Q: What does r²SCAN give for InAl3P4 (Pmc2_1, orthorhombic)?
A: The heat of formation is -0.65 eV atom⁻¹.

Task: estimate the r²SCAN result for Na2Au3Si4O8 (P6/mmm).
Answer: heat of formation -2.16 eV atom⁻¹

Q: What does r2SCANh give for TlGa19As20 (I-4, tetragonal)?
A: The heat of formation is -0.45 eV atom⁻¹.

Q: What does r²SCAN give for Ti4ON (P-3m1, trigonal)?
A: The heat of formation is -1.71 eV atom⁻¹.

Q: What does r²SCAN give for W2Se3S (Cmce, orthorhombic)?
A: The heat of formation is -0.68 eV atom⁻¹.

Task: estimate the r2SCAN+rVV10 result for GdAg12Cd5AlSn5Te12Se12 (C2, monoclinic).
Answer: heat of formation -0.37 eV atom⁻¹

Q: What does r²SCAN give for Ir7Si4 (R-3m, rhombohedral)?
A: The heat of formation is -0.60 eV atom⁻¹.

Task: estimate the r²SCAN result for Ni3BeAlSi5 (P3m1, trigonal).
Answer: heat of formation -0.24 eV atom⁻¹

Q: What does r²SCAN give for Zr10MnSb5 (I422, tetragonal)?
A: The heat of formation is -0.71 eV atom⁻¹.

Q: What does r²SCAN give for Hf4Ir2Pd2Sn2SbAs (R3m, rhombohedral)?
A: The heat of formation is -0.88 eV atom⁻¹.

Task: estimate the r²SCAN result for MgS2O3 (Pnma, orthorhombic).
Answer: heat of formation -1.56 eV atom⁻¹

Q: What does r2SCAN+rVV10 give for CaZrSb (P4/nmm, tetragonal)?
A: The heat of formation is -0.93 eV atom⁻¹.

Task: estimate the r2SCAN+rVV10 result for KBa2Pu2O6F (Cmc2_1, orthorhombic).
Answer: heat of formation -3.21 eV atom⁻¹

Q: What does r²SCAN give for Hf32Ga16O (I-42m) (no spin)?
A: The heat of formation is -0.56 eV atom⁻¹.

Task: estimate the r²SCAN result for MgZr2Cu2 (P4/mbm).
Answer: heat of formation -0.14 eV atom⁻¹

Task: estimate the r2SCAN+rVV10 result for La (P4132).
Answer: heat of formation 0.08 eV atom⁻¹